| compound | symmetry | case | theory | remark | result |
|---|---|---|---|---|---|
| ScPb2TaO6 | Amm2, no. 38 | (001) biaxial strain, ε_∥ = +2%, ε_⊥ = 0 | GGA-PBE | - | E_strained − E_unstrained 9.450 meV per atom; mean in-plane normal stress in the tension-positive convention 5.048 GPa |
| ZrSnS4 | - | nanosheet, biaxial in-plane strain ε = +1% | WC | - | E_strained − E_unstrained 1.737 meV per atom; average in-plane stress (tensile positive) 0.805 N/m |
| Ga2In2AsSb3 | Pm, no. 6 | (100) biaxial strain, ε = -3% | GGA-PBEsol | - | E_strained − E_unstrained 19.86 meV per atom; mean in-plane normal stress in the tension-positive convention -3.480 GPa |
| δ′-Ti2N | - | (001) biaxial strain, ε = +1.5% | PET-OMat-S (machine-learned potential) | - | E_strained − E_unstrained 7.847 meV per atom; mean in-plane normal stress in the tension-positive convention 6.246 GPa |
| CdSnHg2Se4 | Pmmm | -3% biaxial strain in the (001) plane | GGA-PBEsol | - | E_strained − E_unstrained 14.16 meV per atom; mean in-plane normal stress in the tension-positive convention -3.187 GPa |
| TaW4C5 | P-6m2, no. 187 | (0001) biaxial strain, ε_∥ = +4.5%, ε_⊥ = 0 | SevenNet-l3i5 (machine-learned potential) | - | E_strained − E_unstrained 94.74 meV per atom; mean in-plane normal stress in the tension-positive convention 27.85 GPa |
| TiO2 | P3221, no. 154 | (11-20) biaxial strain, ε = -2.4% | PET-OMAD-S (machine-learned potential) | - | E_strained − E_unstrained 3.582 meV per atom; mean in-plane normal stress in the tension-positive convention -0.828 GPa |
| AlN | - | nanosheet, uniaxial strain of -0.8% parallel to the shortest primitive vector | GGA-PBEsol | - | E_strained − E_unstrained 0.970 meV per atom; uniaxial membrane stress (negative in compression) -0.913 N/m |
| LiCuZr4Sb6 | I-42m, no. 121 | -2% [110] uniaxial strain | PET-OMat-S (machine-learned potential) | - | E_strained − E_unstrained 1.687 meV per atom; σ_uniaxial (tensile > 0) -1.187 GPa |
| Fe2S3 | R-3c, no. 167 | -3% [0001] uniaxial strain | GGA-PBE | - | E_strained − E_unstrained 5.544 meV per atom; σ_uniaxial (tensile > 0) -4.594 GPa |
| Fe8Co5Pd3 | Cmm2, no. 35 | (001) biaxial strain, ε = +3% | PET-OMat-S (machine-learned potential) | - | E_strained − E_unstrained 16.83 meV per atom; mean in-plane normal stress in the tension-positive convention 6.879 GPa |
| TiMoN2 | Cc, no. 9 | (100) biaxial strain, ε = +0.75% | PET-OMat-S (machine-learned potential) | - | E_strained − E_unstrained 2.134 meV per atom; mean in-plane normal stress in the tension-positive convention 4.355 GPa |
| ZrTiN2 | P4/mmm, no. 123 | -0.5% [001] uniaxial strain | PET-OMat-S (machine-learned potential) | - | E_strained − E_unstrained 0.374 meV per atom; σ_uniaxial (tensile > 0) -2.229 GPa |
| In3GaTe3Se | Immm, no. 71 | +2.4% [100] uniaxial strain | GGA-PBEsol | doubtful | E_strained − E_unstrained 4.361 meV per atom |
| HfSi5N8 | I-4, no. 82 | under uniaxial strain of +1.6% in the [001] direction, other dimensions fixed | GFN1-xTB (tight binding) | - | E_strained − E_unstrained 2.166 meV per atom; σ_uniaxial (tensile > 0) 3.897 GPa |
| TaVO5 | Pmn21, no. 31 | (010) biaxial strain, ε_∥ = +1.6%, ε_⊥ = 0 | GGA-PBE | - | E_strained − E_unstrained 7.980 meV per atom; mean in-plane normal stress in the tension-positive convention 5.718 GPa |